Computed values

compound	symmetry	system	functional	remark	γ_surf [J m-2]
(BF3)(SeOF2)(CF4)2 (111) surface	No. 1	-	r2SCAN+D4	-	0.07
YCoN	P42/mmc	(102) surface	r²SCAN	-	1.56
Sb4O4BrF3 (100) surface	No. 11	-	r2SCAN+rVV10	-	0.31
RuB3 (21-30) surface	No. 187	-	r²SCAN	-	2.35
Cu7SnS8 (331) surface	No. 216	-	r²SCAN	perhaps lowered by a distortion	0.44
Li2InSb (111) surface	No. 225	-	r2SCAN+rVV10	perhaps lowered by a distortion	0.44
WC-type ZrS	P-6m2	(20-21) surface	r²SCAN	-	1.74
Ba2La2Ga9Al3Th2N18	P1	(010) surface	PBEsol	-	1.17
TlNbI3Br3 (2-1-13) surface	No. 146	-	r2SCAN+rVV10	-	0.16
Ru2Al4Si (101) surface	No. 62	-	r²SCAN	-	1.70
Cu3GaS4	I-42m	(110) surface	r²SCAN	-	0.57
TiPdSn (101) surface	No. 115	-	PBEsol	may be polar	1.64
La4Sn3GeO14 (21-31) surface	No. 166	-	r²SCAN	may be polar	1.30
MnCuAs (111) surface	No. 62	-	r²SCAN	-	0.80
SOF2 (130) surface	No. 8	-	r2SCAN+rVV10	perhaps lowered by a distortion	0.11
ordered Cd0.375Zn0.625Br2 (111) surface	No. 10	-	r2SCAN+rVV10	-	0.19